Computed values

(101)-oriented Y4Te3S2 surface [C2/m]; r²SCAN; work function: 3.12 eV
(130)-oriented Ti4ON4 surface [I4/m]; r²SCAN+rVV10; work function: 3.31 eV
(001)-oriented Fe4Ir surface [I4/m]; r²SCAN; work function: 4.00 eV
(012)-oriented Ca3Ag3Ga8 surface [Immm]; r²SCAN; work function: 3.78 eV
(001)-oriented YZrGe surface [I4/mmm]; r²SCAN; work function: 2.78 eV
(11-20)-oriented V2Ru3Ge2 surface [R3m]; r²SCAN; work function: 4.55 eV
(131)-oriented Zr2Ni3Si4 surface [Cmce], treated as non-magnetic; r²SCAN; work function: 4.57 eV
(0001)-oriented In6Sn7 surface [R-3m]; RPBE; work function: 3.67 eV
(010)-oriented Lu7Fe2Te2 surface [Imm2], treated as non-magnetic; r²SCAN; work function: 3.87 eV
(111)-oriented DyScTe surface [P4/nmm]; r²SCAN; work function: 3.02 eV
La3Pd4Ge4 [Immm], (107) surface; r²SCAN; work function: 3.67 eV
(111)-oriented Ca3Pd7Si4 surface [C2/m]; r²SCAN; work function: 3.72 eV
TaWSi4 [P4/mmm], (211) surface; r²SCAN; work function: 4.56 eV
(221)-oriented Ti2MoGe2 surface [P4/mbm]; r²SCAN; work function: 4.33 eV
(111)-oriented Pt5AgSi surface [P4/mmm]; PBEsol; work function: 5.24 eV
(210)-oriented Ti6AlSb surface [Pm-3]; r²SCAN; work function: 3.93 eV